compound; symmetry; system; method; remark; E_surf [J/m2]
wolframite NiWO₄ (001); -; 7.4 Å film; r²SCAN; doubtful: it includes the strain energy of another functional's geometry; 1.46
CaB6; Pm-3m; (110) surface, 14.7 Å film; r²SCAN; -; 3.14
C49-TiSi₂ (001); -; 3.6 Å film; DFT-LDA; doubtful: it includes the strain energy of another functional's geometry; 2.04
orthorhombic TiWSi₄ (titanium tungsten silicide); F222; (110) facet, 6.1 Å film; MACE-MPA-0 (machine-learned potential); -; 2.36
WC-type NbN; P-6m2; (11-20) surface, 5.9 Å film; revPBE; doubtful: it includes the strain energy of another functional's geometry; 2.80
TiIrO4; Cmmm; (010) surface, 6.5 Å film; PW91; doubtful: it includes the strain energy of another functional's geometry; 0.83
orthorhombic SnGeN₂ (010); Ima2; 11.5 Å film; MACE-MPA-0 (machine-learned potential); -; 0.72
In4NPAs2; R3m; (11-20) surface, 6.1 Å film; GGA-PBEsol; -; 0.54
monoclinic In₂GaAl₃P₃As₃ (010); Cm; 6.1 Å film; r²SCAN; -; 0.87
orthorhombic LiFe₂ZnAs₂ (lithium iron zinc arsenide); Pmma; (110) facet, 5.8 Å film; GGA-PBE; doubtful: it includes the strain energy of another functional's geometry; 1.19
orthorhombic Zn₂SiO₄ (010); Pbam; 14.0 Å film; rigid-ion Morse (force field); -; 1.62
rhombohedral Cd₃In intermetallic; R3̄m; (101̄0) facet, 5.8 Å film; GGA-PBE; -; 0.35
rhombohedral Ge₄Si₃C (112̄0); R3m; 7.5 Å film; PET-OMat-S (machine-learned potential); -; 0.62
ZnAs; Pbca; (001) surface, 3.8 Å film; PET-OMat-S (machine-learned potential); -; 0.40
orthorhombic Nb₆AsP₅ (010); Imm2; 10.0 Å film; GGA-PBEsol; -; 2.91
trigonal SrGaAl₂Si (strontium gallium aluminum silicide); P3̄m1; (112̄0) facet, 4.2 Å film; PET-MAD-S 1.6 (machine-learned potential); -; 0.84
rhombohedral ZrVC₂ (zirconium vanadium carbide); R3̄m; (112̄0) facet, 9.3 Å film; DFT-LDA; doubtful: it includes the strain energy of another functional's geometry; 3.27
tetragonal Co₃Pd₂ intermetallic; I4/mmm; (110) facet, 3.7 Å film; GGA-PBE; doubtful: it includes the strain energy of another functional's geometry; 1.99
rhombohedral Al₂NP (112̄0); R3̄m; 6.3 Å film; r²SCAN; doubtful: it includes the strain energy of another functional's geometry; 0.21
tetragonal WMoGe₂Si₂ (110); P4mm; 9.3 Å film; r²SCAN; doubtful: it includes the strain energy of another functional's geometry; 2.10
monoclinic PdAs₂ (palladium arsenide); C2/c; (001) facet, 5.3 Å film; PET-OMat-S (machine-learned potential); -; 0.96
orthorhombic TaW intermetallic; Cmmm; (010) facet, 18.5 Å film; GGA-PBE; -; 2.72
TiWAl6; C2/m; (010) surface, 5.7 Å film; GGA-PBE; -; 1.83
B20 CoSi (001); P2₁3; 11.1 Å film; GGA-PBEsol; doubtful: it includes the strain energy of another functional's geometry; 2.27